Calculated properties

Crystal	System	Theory	Remark	Initial-state In 1s binding energy relative to the average for indium in the defect-free film [eV]	Change in the atom's initial-state In 1s binding energy on introducing the defect [eV]
a-InGaZnO₄ cooled at a rate of 3 × 10¹² K/s	In atom (bonded to 6 O; 2.83 Å from the defect) at interstitial H (charge -1; as H on metal; nearest metals Ga at 1.8 Å, In at 1.9 Å, Ga at 2.6 Å, In at 2.8 Å and Zn at 3.5 Å)	DFT (r2SCAN)	not checked against measurements; a learned potential made the glass; usually not the lowest form at this charge; includes a lasting rearrangement of the glass; without the cell's charged background, about 0.2 eV higher per unit of positive charge; with the core hole its sign may differ	0.49	0.16
amorphous In-Zn oxide (In:Zn = 1:1)	In atom (with a share of the trapped electrons; neighbours O at 2.22, 2.27, 2.29 and 2.58 Å; H at 2.02 Å; nearest metal Zn at 2.79 Å; 1.53 Å from the defect) at an O vacancy with one H 2.3 Å away (charge -1; as H on metal; the missing O was bonded to 1 In and 3 Zn; the metals nearest to the vacant site are In at 1.5 Å, Zn at 1.7 Å, Zn at 1.9 Å, Zn at 2.4 Å and Zn at 3.4 Å)	DFT (r2SCAN)	not checked against measurements; a learned potential made the glass; it may ionize in a larger cell; metals trap two of the electrons, and in HSE06 such forms are almost never as stable as charge +1; without the cell's charged background, about 0.2 eV higher per unit of positive charge; with the core hole its sign may differ	0.63	0.57
amorphous oxide of In and Ga in the atomic ratio 3:1	In atom (bonded to 5 O; to 6 O without the defect; 2.52 Å from the defect) at an O vacancy (charge +2; the missing O was bonded to 3 In and 1 Ga; nearest metals In at 2.2 Å, Ga at 2.2 Å, In at 2.3 Å, In at 2.5 Å and In at 3.3 Å)	DFT (r2SCAN)	not checked against measurements; a learned potential made the glass; the structure isn't a minimum in HSE06; without the cell's charged background, about 0.2 eV higher per unit of positive charge; with the core hole its sign may differ	-0.19	0.60
amorphous oxide of In and Ga in the atomic ratio 1:2	In atom (bonded to 5 O; 1.99 Å from the defect) at an O vacancy (charge +2; the missing O was bonded to 2 In and 2 Ga; nearest metals In at 2.0 Å, Ga at 2.3 Å, Ga at 2.4 Å, In at 2.5 Å and In at 3.5 Å)	DFT (r2SCAN)	not checked against measurements; a learned potential made the glass; without the cell's charged background, about 0.2 eV higher per unit of positive charge; with the core hole its sign may differ	0.06	0.18
amorphous oxide of In and Zn in the atomic ratio 1:3	In atom (bonded to 5 O; 3.85 Å from the defect) at an O vacancy holding one H (charge -1; as H on metal; the missing O was bonded to 3 In and 1 Zn; nearest metals In at 1.6 Å, In at 2.0 Å, Zn at 2.3 Å, In at 2.7 Å and In at 3.6 Å)	DFT (r2SCAN)	not checked against measurements; a learned potential made the glass; it may ionize in a larger cell; metals trap two of the electrons, and in HSE06 such forms are almost never as stable as charge +1; without the cell's charged background, about 0.2 eV higher per unit of positive charge; with the core hole its sign may differ	-0.21	-0.08
amorphous oxide of In and Zn in the atomic ratio 1:2	In atom (bonded to 5 O; 3.96 Å from the defect) at an O vacancy with one H 4.2 Å away (charge -1; as H on metal; the missing O was bonded to 2 In and 2 Zn; the metals nearest to the vacant site are In at 1.6 Å, Zn at 2.0 Å, Zn at 2.5 Å, In at 3.1 Å and Zn at 3.3 Å)	DFT (r2SCAN)	not checked against measurements; a learned potential made the glass; it may ionize in a larger cell; metals trap two of the electrons, and in HSE06 such forms are almost never as stable as charge +1; without the cell's charged background, about 0.2 eV higher per unit of positive charge; with the core hole its sign may differ	-0.02	0.21
a-In–Ga–Zn–O with cation ratio In:Ga:Zn = 1:4:1	In atom (bonded to 6 O; 3.79 Å from the defect) at an O vacancy holding one H (charge +1; as H on metal; the missing O was bonded to 2 Ga; nearest metals Ga at 1.8 Å, Ga at 2.4 Å, Zn at 2.7 Å, Ga at 2.9 Å and Zn at 3.0 Å)	DFT (r2SCAN)	not checked against measurements; a learned potential made the glass; without the cell's charged background, about 0.2 eV higher per unit of positive charge; with the core hole its sign may differ	-0.30	0.01
a-In–Ga–Zn–O with cation ratio In:Ga:Zn = 4:1:1	In atom (bonded to 6 O; to 5 O without the defect; 2.62 Å from the defect) at two interstitial H from a split H2 (charge 0; as one H on metal and a hydroxyl; the metals nearest to either H are In at 1.8 Å, In at 2.6 Å, In at 2.6 Å, In at 2.6 Å and In at 2.7 Å)	DFT (r2SCAN)	not checked against measurements; a learned potential made the glass; with the core hole its sign may differ	0.15	0.08
a-In–Ga–Zn–O with cation ratio In:Ga:Zn = 2:1:3	In atom (bonded to 6 O; to 5 O without the defect; 3.90 Å from the defect) at an O vacancy (charge +2; the missing O was bonded to 3 In and 1 Zn; nearest metals In at 2.3 Å, In at 2.3 Å, In at 2.4 Å, Zn at 2.8 Å and Zn at 3.3 Å)	DFT (r2SCAN)	not checked against measurements; a learned potential made the glass; without the cell's charged background, about 0.2 eV higher per unit of positive charge; with the core hole its sign may differ	-0.15	-0.12
amorphous oxide of In and Ga in the atomic ratio 2:1	In atom (bonded to 5 O; 3.62 Å from the defect) at an O vacancy (charge +2; the missing O was bonded to 2 In and 2 Ga; nearest metals Ga at 2.3 Å, Ga at 2.3 Å, In at 2.4 Å, In at 2.4 Å and In at 3.6 Å)	DFT (r2SCAN)	not checked against measurements; a learned potential made the glass; without the cell's charged background, about 0.2 eV higher per unit of positive charge; with the core hole its sign may differ	0.17	0.22
amorphous In₂O₃ (a-In₂O₃)	In atom (bonded to 5 O; 3.87 Å from the defect) at interstitial H (charge -1; as H on metal; nearest metals In at 1.9 Å, In at 2.0 Å, In at 2.8 Å, In at 3.0 Å and In at 3.3 Å)	DFT (r2SCAN)	not checked against measurements; a learned potential made the glass; usually not the lowest form at this charge; without the cell's charged background, about 0.2 eV higher per unit of positive charge; with the core hole its sign may differ	0.28	-0.01
amorphous In-Ga-Zn oxide (In:Ga:Zn = 3:1:1)	In atom (bonded to 5 O; 3.51 Å from the defect) at an O vacancy with one H 3.9 Å away (charge +1; as H on metal; the missing O was bonded to 1 In and 3 Zn; the metals nearest to the vacant site are Zn at 2.0 Å, Zn at 2.1 Å, Zn at 2.4 Å, In at 2.5 Å and In at 3.0 Å)	DFT (r2SCAN)	not checked against measurements; a learned potential made the glass; without the cell's charged background, about 0.2 eV higher per unit of positive charge; with the core hole its sign may differ	0.08	-0.16
amorphous oxide of In and Zn in the atomic ratio 2:1	In atom (bonded to 6 O; 3.80 Å from the defect) at interstitial H (charge -1; as H on metal; nearest metals Zn at 1.6 Å, Zn at 1.7 Å, In at 2.9 Å, In at 3.3 Å and Zn at 3.6 Å)	DFT (r2SCAN)	not checked against measurements; a learned potential made the glass; usually not the lowest form at this charge; includes a lasting rearrangement of the glass; without the cell's charged background, about 0.2 eV higher per unit of positive charge; with the core hole its sign may differ	-0.20	0.15
a-In–Ga–Zn–O with cation ratio In:Ga:Zn = 2:1:2	In atom (bonded to 5 O; 2.98 Å from the defect) at interstitial H (charge -1; as a hydroxyl; nearest metals In at 2.6 Å, In at 2.7 Å, Ga at 2.7 Å, In at 2.8 Å and In at 3.0 Å)	DFT (r2SCAN)	not checked against measurements; a learned potential made the glass; it may ionize in a larger cell; metals trap two of the electrons, and in HSE06 such forms are almost never as stable as charge +1; includes a lasting rearrangement of the glass; without the cell's charged background, about 0.2 eV higher per unit of positive charge; with the core hole its sign may differ	-0.14	0.07
amorphous oxide of In and Zn in the atomic ratio 5:1	In atom (neighbours O at 2.08, 2.13, 2.15, 2.18 and 2.21 Å; H at 1.89 Å; nearest metal Zn at 3.13 Å; 1.89 Å from the defect) at an O vacancy with one H 4.1 Å away (charge +1; as H on metal; the missing O was bonded to 4 In; the metals nearest to the vacant site are In at 2.2 Å, In at 2.3 Å, In at 2.5 Å, In at 2.7 Å and Zn at 2.9 Å)	DFT (r2SCAN)	not checked against measurements; a learned potential made the glass; without the cell's charged background, about 0.2 eV higher per unit of positive charge; with the core hole its sign may differ	-0.15	-0.02
amorphous oxide of In and Ga in the atomic ratio 1:1	In atom (bonded to 5 O; 3.20 Å from the defect) at an O vacancy holding two H (charge 0; as two H on metals; the missing O was bonded to 3 Ga; nearest metals Ga at 1.6 Å, Ga at 2.1 Å, Ga at 2.4 Å, In at 3.3 Å and Ga at 3.4 Å)	DFT (r2SCAN)	not checked against measurements; a learned potential made the glass; includes a lasting rearrangement of the glass; with the core hole its sign may differ	0.07	0.02
a-In–Ga–Zn–O with cation ratio In:Ga:Zn = 3:2:1	In atom (bonded to 4 O; to 5 O without the defect; 2.21 Å from the defect) at an O vacancy (charge +2; the missing O was bonded to 1 In, 1 Ga and 1 Zn; nearest metals Ga at 2.1 Å, Zn at 2.1 Å, In at 2.2 Å, Ga at 3.1 Å and Ga at 3.3 Å)	DFT (r2SCAN)	not checked against measurements; a learned potential made the glass; without the cell's charged background, about 0.2 eV higher per unit of positive charge; with the core hole its sign may differ	0.54	0.70
a-In–Ga–Zn–O with cation ratio In:Ga:Zn = 10:1:1	In atom (bonded to 5 O; 3.80 Å from the defect) at interstitial H (charge -1; as a hydroxyl; nearest metals Ga at 2.4 Å, In at 2.6 Å, In at 2.7 Å, In at 2.7 Å and In at 3.2 Å)	DFT (r2SCAN)	not checked against measurements; a learned potential made the glass; metals trap two of the electrons, and in HSE06 such forms are almost never as stable as charge +1; includes a lasting rearrangement of the glass; without the cell's charged background, about 0.2 eV higher per unit of positive charge; with the core hole its sign may differ	0.01	-0.05
a-In–Ga–Zn–O with cation ratio In:Ga:Zn = 5:1:3	In atom (bonded to 5 O; to 6 O without the defect; 2.68 Å from the defect) at an O vacancy with one H 2.5 Å away (charge -1; as H on metal; the missing O was bonded to 3 In and 1 Zn; the metals nearest to the vacant site are In at 1.6 Å, In at 1.8 Å, Zn at 2.7 Å, In at 2.7 Å and In at 3.3 Å)	DFT (r2SCAN)	not checked against measurements; a learned potential made the glass; metals trap two of the electrons, and in HSE06 such forms are almost never as stable as charge +1; without the cell's charged background, about 0.2 eV higher per unit of positive charge; with the core hole its sign may differ	-0.29	0.10
a-In–Ga–Zn–O with cation ratio In:Ga:Zn = 1:1:2	In atom (bonded to 6 O; 3.68 Å from the defect) at an O vacancy (charge 0; the missing O was bonded to 1 In, 1 Ga and 2 Zn; nearest metals Ga at 1.6 Å, In at 1.6 Å, Zn at 2.7 Å, Zn at 2.9 Å and Ga at 3.1 Å)	DFT (r2SCAN)	not checked against measurements; a learned potential made the glass; with the core hole its sign may differ	-0.14	0.08
a-In–Ga–Zn–O with cation ratio In:Ga:Zn = 1:3:6	In atom (bonded to 5 O; 3.01 Å from the defect) at an O vacancy (charge 0; the missing O was bonded to 3 In and 1 Zn; nearest metals In at 2.0 Å, Zn at 2.4 Å, In at 2.5 Å, In at 2.5 Å and In at 3.0 Å)	DFT (r2SCAN)	not checked against measurements; a learned potential made the glass; it may ionize in a larger cell; with the core hole its sign may differ	-0.27	-0.20
a-In–Ga–Zn–O with cation ratio In:Ga:Zn = 3:1:2	In atom (bonded to 5 O; to 6 O without the defect; 3.93 Å from the defect) at an O vacancy holding two H (charge +2; as one H on metal and a hydroxyl; the missing O was bonded to 1 In and 2 Zn; nearest metals Zn at 1.9 Å, Zn at 2.0 Å, In at 2.1 Å, In at 3.3 Å and Ga at 3.4 Å)	DFT (r2SCAN)	not checked against measurements; a learned potential made the glass; without the cell's charged background, about 0.2 eV higher per unit of positive charge; with the core hole its sign may differ	0.22	0.29
amorphous In-Zn oxide (In:Zn = 1:5)	In atom (bonded to 4 O; 3.79 Å from the defect) at interstitial H (charge -1; as a hydroxyl; nearest metals Zn at 2.5 Å, Zn at 2.5 Å, Zn at 2.6 Å, Zn at 2.7 Å and In at 2.9 Å)	DFT (r2SCAN)	not checked against measurements; a learned potential made the glass; it may ionize in a larger cell; metals trap two of the electrons, and in HSE06 such forms are almost never as stable as charge +1; includes a lasting rearrangement of the glass; without the cell's charged background, about 0.2 eV higher per unit of positive charge; with the core hole its sign may differ	0.52	0.02
amorphous In-Ga-Zn oxide (In:Ga:Zn = 2:3:1)	In atom (bonded to 5 O; to 6 O without the defect; 2.50 Å from the defect) at an O vacancy with one H 3.0 Å away (charge -1; as H on metal; the missing O was bonded to 2 Ga and 1 Zn; the metals nearest to the vacant site are Zn at 1.8 Å, In at 2.0 Å, In at 2.5 Å, Ga at 3.3 Å and Ga at 3.5 Å)	DFT (r2SCAN)	not checked against measurements; a learned potential made the glass; metals trap two of the electrons, and in HSE06 such forms are almost never as stable as charge +1; includes a lasting rearrangement of the glass; without the cell's charged background, about 0.2 eV higher per unit of positive charge; with the core hole its sign may differ	0.22	0.38